Within hybrid DFT (HSE06), Zn$_{3}$CdSe$_{3}$Te (space group R3m) is found to have a volume of 26 Å^3/atom.
Within TM, PtAg5 (space group P4/mmm) is found to have a volume of 16 Å^3/atom.
Within PET-MAD-S 1.6 (machine-learned potential), SnGe$_{2}$Si$_{2}$ (space group Imm2) is found to have a volume of 24 Å^3/atom.
Co$_{2}$TaB$_{2}$ (space group Fmmm) was studied in optB86b-vdW, where its volume equals 10 Å^3/atom.
Nb4Rh4SbAs3 (space group P-43m) was studied in SOGGA, where its volume equals 18 Å^3/atom.
HgMgTe$_{2}$ (space group Amm2) was studied in DFT (r2SCAN), where its volume equals 35 Å^3/atom.
ZnMnSi (space group P4/nmm) was studied in SevenNet-0 (machine-learned potential) (remark: not the ground state), where its volume equals 14 Å^3/atom.
CsLaTe2O8 (space group P-3m1) was studied in DFT-PBEsol, where its volume equals 23 Å^3/atom.